compound & symmetry & system & theory & remark & result \\
\hline
MnPd2Pt2Zn3 & Pmmm & - & HISS & - & magnetic moment 0.61 μB per atom \\
Pt5Ni & P-62m & (10-10) surface, 8.1 Å film & HISS & - & magnetic moment 0.66 μB per atom \\
ZrTa2Pt2Se10 & P3m1 & neutral Pt vacancy (site 1 of 2), 45-atom cell & r2SCAN+D3(BJ) & - & mean outward shift of the defect site's first shell of neighbours -0.186 Å; largest shift of a host atom 0.624 Å \\
Na2MgIrO4 & P2/m & Cl-on-O substitution (ClO) (6-fold site), 1/16 substitution & DFT (LDA) & - & density of states within about 0.4 eV of the Fermi level 0.459 states/eV per atom; net spin moment of the cell 0.035 μB; largest spin moment on one atom 0.012 μB \\
TiRh4Zn2Al & P4/mmm & vanadium-on-Ti substitution, 1/4 substitution & DFT-HSE06 & - & density of states within about 0.4 eV of the Fermi level 0.180 states/eV per atom \\
SrCaAg2As2 & P-3m1 & (11-20) surface, 8.9 Å film & DFT-HSE06 & - & computed band gap 0.64 eV \\
CrMoAg6S8 & Amm2 & - & DFT-r2SCAN & - & computed band gap 0.26 eV \\
Ru5Co7 & P3m1 & - & DFT-PBEsol & - & lattice constant a 2.599 Å; lattice constant c 24.13 Å \\
HgTlCl & P4/nmm & (1 0 0) surface plane, 10.9 Å slab & DFT-r2SCAN & - & mean distance to the nearest neighbour 3.037 Å; shortest distance between two atoms 2.811 Å \\
Sc4ZrCu & P4/mmm & neutral Sc vacancy (12-fold site), 24-atom cell, from the pure elements & DFT-PBEsol & - & formation energy 2.14 eV \\
MgCdZn4O6 & P3 & neutral O vacancy defect (VO) (next to 1 Cd, 1 Mg and 2 Zn), 36-atom cell, chemical potentials of the pure elements & DFT-PBEsol & - & formation energy 3.66 eV \\
SrCuGaN & P4/nmm & - & r2SCAN+SOC & doubtful & density of states within about 0.2 eV of the Fermi level 0.260 states/eV per atom \\